First-principles data

- CsCl-type AuSc, (100) slab, top layer a half layer of Au, then Sc: r²SCAN outer atoms move out from slab middle (Au) -0.21 Å
- YbNaP2S6 (#2), (010) slab, top layer S, then P: r²SCAN+rVV10 outer atoms move out from slab middle (S) 0.18 Å
- PrSbTe (#129), (101) slab, top layer Te, then Sb: r²SCAN+rVV10 outer atoms move out from slab middle (Te) 0.12 Å
- ordered Ba0.2Sr0.8O (#12), (101) slab, top layer BaSr4O5, then BaSr4O5: r²SCAN outer atoms move out from slab middle (O) -0.11 Å, outer atoms move out from slab middle (Sr) -0.06 Å, outer atoms move out from slab middle (Ba) 0.09 Å